With PBEsol, we obtain for the cubic LaH₂ (1 1 0) surface (5.9 Å thin film) a slab thickness between the outermost nuclei of 3.907 angstrom and a separation of the closest pair of atoms of 2.297 angstrom.